First-principles data

Formula  Case  Functional  Remark  per-cell infrared absorption intensity for light polarized normal to the surface [km/mol]
amorphous SiO2 with 4.1 OH per nm²  band of the antisymmetric C-H stretch of CH3 bonded to C (2 modes per cell) at the reacting site after the step (O)2Hf(NEtMe)2* + H2O → (O)2Hf(NEtMe)(OH)* + HNEtMe (earlier: Hf(NEtMe)4 binds at O-H and loses NEtMe as HNEtMe, then the grafted group loses NEtMe as HNEtMe to another O-H), 1.5 nm² cell  r2SCAN+rVV10  not checked against measurements; one small patch, and a learned potential made the glass; the product may have lower forms  5.7